Task: estimate the DFT-PBE result for MgIn2S4 (Fd-3m) (remark: doubtful: it includes the strain energy of another functional's geometry).
Answer: formation enthalpy -0.83 eV/atom

Task: estimate the PET-MAD-S 1.6 (machine-learned potential) result for Ge<sub>7</sub>Pb (Pmm2).
Answer: formation enthalpy 0.11 eV/atom

Q: What does DFT (LDA) give for GaIn3O6 (R3) (remark: doubtful: it includes the strain energy of another functional's geometry)?
A: The formation enthalpy is -1.94 eV/atom.

Q: What does MACE-MPA-0 (machine-learned potential) give for La3Al (Pm-3m)?
A: The formation enthalpy is -0.19 eV/atom.

Task: estimate the MACE-MPA-0 (machine-learned potential) result for GeO<sub>8</sub>Si<sub>2</sub>Sn (Pm).
Answer: formation enthalpy -2.20 eV/atom

Q: What does DFT-PBE give for Al<sub>2</sub>GaIn<sub>2</sub>P<sub>5</sub> (C2)?
A: The formation enthalpy is -0.43 eV/atom.

Q: What does DFT-PBEsol give for InN<sub>4</sub>Sc<sub>2</sub>Y (P2/m)?
A: The formation enthalpy is -1.40 eV/atom.

Q: What does PW91 give for AlO<sub>6</sub>ScY<sub>2</sub> (P4/mmm)?
A: The formation enthalpy is -3.17 eV/atom.